Simulation summary

r2SCAN gives a Zn atom (bonded to 5 O; to 6 O without the defect; 3.64 Å from the defect) at interstitial H (charge -1; as a hydroxyl; nearest metals Zn at 2.3 Å, Ga at 2.4 Å, Ga at 2.4 Å, In at 2.8 Å and In at 3.2 Å) in amorphous In-Ga-Zn-O (In:Ga:Zn = 1:3:2) (remark: such values missed their lab check; a learned potential made the glass; metals trap two of the electrons, and in HSE06 such forms are almost never as stable as charge +1; includes a lasting rearrangement of the glass) a ⁶⁷Zn NQCC (C_Q) of 21.3 MHz and an EFG tensor asymmetry of 0.11.
HSE06 on r2SCAN geometries predicts that a Zn atom (bonded to 5 O at 2.00 to 2.12 Å) in amorphous InGaZnO4 (cooled at 3 K/ps) (defect-free, quenched sample 1) (remark: such values missed their lab check; a learned potential made the glass; the sign means little, as η is near 1) has a ⁶⁷Zn NQCC (C_Q) of -14.2 MHz.
r2SCAN gives a Zn atom (bonded to 4 O; 3.10 Å from the defect) at interstitial H (charge -1; as a hydroxyl; nearest metals Zn at 2.5 Å, Zn at 2.6 Å, In at 2.7 Å, Ga at 3.0 Å and Zn at 3.0 Å) in amorphous In-Ga-Zn oxide (In:Ga:Zn = 1:3:6) (remark: such values missed their lab check; a learned potential made the glass; it may ionize in a larger cell; metals trap two of the electrons, and in HSE06 such forms are almost never as stable as charge +1; includes a lasting rearrangement of the glass) a ⁶⁷Zn NQCC (C_Q) of -17.5 MHz and an EFG tensor asymmetry of 0.31.
r2SCAN gives a Zn atom (bonded to 4 O; 2.39 Å from the defect) at interstitial H (charge -1; as a hydroxyl; nearest metals Zn at 2.4 Å, Zn at 2.6 Å, Zn at 2.7 Å, Zn at 2.7 Å and Zn at 2.9 Å) in In-Zn-O in the amorphous phase (In:Zn at. ratio 1:1) (remark: such values missed their lab check; a learned potential made the glass; it may ionize in a larger cell; metals trap two of the electrons, and in HSE06 such forms are almost never as stable as charge +1; includes a lasting rearrangement of the glass) a ⁶⁷Zn NQCC (C_Q) of 17.7 MHz and an EFG tensor asymmetry of 0.58.
LAK on r2SCAN geometries predicts that a Zn atom (neighbours O at 1.94, 1.96, 1.97 and 1.99 Å; nearest metal In at 3.07 Å; 2.01 Å from the defect) at an O vacancy (charge +2; the missing O was bonded to 1 Ga and 2 Zn; nearest metals Zn at 2.0 Å, Ga at 2.1 Å, Zn at 2.3 Å, In at 3.5 Å and Ga at 3.6 Å) in amorphous In-Ga-Zn-O (In:Ga:Zn = 4:2:3) (remark: such values missed their lab check; a learned potential made the glass) has a ⁶⁷Zn NQCC (C_Q) of 17.8 MHz and an EFG tensor asymmetry of 0.40.
LAK on r2SCAN geometries predicts that a Zn atom (bonded to 4 O at 1.93 to 2.07 Å) in amorphous In-Ga-Zn-O (In:Ga:Zn = 2:1:1) (defect-free, melt-quenched sample 6) (remark: such values missed their lab check; a learned potential made the glass) has a ⁶⁷Zn NQCC (C_Q) of -16.1 MHz.
LAK on r2SCAN geometries predicts that a Zn atom (bonded to 5 O; 3.78 Å from the defect) at an O vacancy (charge +2; the missing O was bonded to 2 In and 1 Ga; nearest metals Ga at 2.2 Å, In at 2.5 Å, In at 2.6 Å, Ga at 3.1 Å and In at 3.4 Å) in amorphous In-Ga-Zn-O (In:Ga:Zn = 1:4:1) (remark: such values missed their lab check; a learned potential made the glass) has a ⁶⁷Zn NQCC (C_Q) of 14.8 MHz.
r2SCAN predicts that a Zn atom (bonded to 5 O; 3.95 Å from the defect) at an O vacancy holding two H (charge 0; as two H on metals; the missing O was bonded to 1 Ga and 2 Zn; nearest metals Zn at 1.8 Å, Zn at 1.9 Å, Ga at 2.4 Å, Zn at 3.3 Å and Ga at 3.3 Å) in amorphous In-Ga-Zn-O (In:Ga:Zn = 1:1:4) (remark: such values missed their lab check; a learned potential made the glass) has a ⁶⁷Zn NQCC (C_Q) of 16.9 MHz and an EFG tensor asymmetry of 0.27.
r2SCAN predicts that a Zn atom (bonded to 4 O; 3.99 Å from the defect) at an O vacancy holding one H (charge +1; as H on metal; the missing O was bonded to 4 Zn; nearest metals Zn at 1.9 Å, Zn at 2.0 Å, Zn at 2.0 Å, Zn at 2.8 Å and Zn at 3.1 Å) in In-Zn-O in the amorphous phase (In:Zn at. ratio 1:5) (remark: such values missed their lab check; a learned potential made the glass) has a ⁶⁷Zn NQCC (C_Q) of 24.4 MHz and an EFG tensor asymmetry of 0.45.
r2SCAN with semicore states predicts that a Zn atom (bonded to 4 O at 1.93 to 2.14 Å) in amorphous In-Ga-Zn oxide (In:Ga:Zn = 3:1:2) (defect-free, quenched sample 6) (remark: such values missed their lab check; a learned potential made the glass) has a ⁶⁷Zn NQCC (C_Q) of 31.8 MHz.
HSE06 on r2SCAN geometries gives a Zn atom (bonded to 4 O; to 5 O without the defect; 2.92 Å from the defect) at interstitial H (charge -1; as H on metal; nearest metals Zn at 1.6 Å, Zn at 1.7 Å, Zn at 2.6 Å, Zn at 2.6 Å and Zn at 2.8 Å) in In-Zn-O in the amorphous phase (In:Zn at. ratio 1:3) (remark: such values missed their lab check; a learned potential made the glass; usually not the lowest form at this charge; includes a lasting rearrangement of the glass; the sign means little, as η is near 1) a ⁶⁷Zn NQCC (C_Q) of -25.1 MHz.
LAK on r2SCAN geometries gives a Zn atom (bonded to 4 O; 3.57 Å from the defect) at interstitial H (charge -1; as a hydroxyl; nearest metals Zn at 2.4 Å, Zn at 2.5 Å, In at 2.7 Å, Zn at 2.8 Å and Zn at 3.3 Å) in amorphous In-Ga-Zn oxide (In:Ga:Zn = 1:1:2) (remark: such values missed their lab check; a learned potential made the glass; metals trap two of the electrons, and in HSE06 such forms are almost never as stable as charge +1; includes a lasting rearrangement of the glass) a ⁶⁷Zn NQCC (C_Q) of 18.1 MHz.